DFT results

crystal  symmetry  theory  remark  formation energy from the elements [eV/atom]  measured
WCrN  P4/nmm, #129  OFR2  -  -0.27  -
ordered Cd₀.₂Zn₀.₈Te  P3m1, #156  SG4  doubtful: it includes the strain energy of another functional's geometry  -0.33  -
LiTlCl₂  Cmcm, #63  LDA  -  -1.50  -
dicesium hexachloroplutonate  P3̄m1, #164  PET-OMat-S (machine-learned potential)  -  -2.15  formation enthalpy = -466.9 kcal/mol (298 K, solution calorimetry)
CdBiO₂I  I4mm, #107  PBEsol  -  -1.07  -
BaMgAl₃  I4̄m2, #119  r2SCAN+rVV10  -  -0.23  -
BaSbO3  R-3  LDA  -  -2.44  -
AgZnGa₆  P4/mmm, #123  r2SCAN+D3(BJ)  doubtful: it includes the strain energy of another functional's geometry  0.13  -